DFT results

- Rh3Si2 (0001) surface in P-3m1, film thickness 5.0 Å: GGA-PBEsol work function 4.57 eV
- WMoSi4 (010) surface in Cmmm, film thickness 3.9 Å: GGA-PBEsol work function 4.49 eV